tetragonal TaHfO4 (P4/nmm) by r2SCAN meta-GGA → cell parameter a 3.552 Å, c-axis lattice parameter 9.942 Å, D_calc 11.21 g/cm3, average nearest-neighbor distance 2.163 Å, shortest O–X distance (X in the first shell) 2.158 Å, distance from oxygen to the furthest atom in its first coordination sphere 2.520 Å
trigonal NiCoAl3 (P3m1) by EAM (force field) → incompressibility 87 GPa
monoclinic BiIn2LaSe4 (P2/m) by DFT (PBEsol) → volume per atom 29 Å3/atom
cubic NiCo5Te8 (F-43m) by DFT (PBEsol) → volume per atom 20 Å3/atom
tetragonal GaNi7As2 (I4/mmm), (001) biaxial strain, ε = +2% by r2SCAN meta-GGA → density of electronic states g(E) within roughly 0.2 eV on either side of the Fermi level 0.533 states/eV per atom, strain-induced change in total energy 4.418 meV atom⁻¹, ⟨σ∥⟩ (tension positive) 2.428 GPa
NiGe4 (P3121) by BEEF-vdW (remark: doubtful: it includes the strain energy of another functional's geometry) → formation energy per atom 0.1 eV atom⁻¹
orthorhombic SnCa4SiO8 (Cmmm) by mBEEF → volume per atom 12 Å3/atom
Sc3Cu2Zn (P4/mmm) by DFT-LDA → density of electronic states g(E) within roughly 0.2 eV on either side of the Fermi level 0.778 states/eV per atom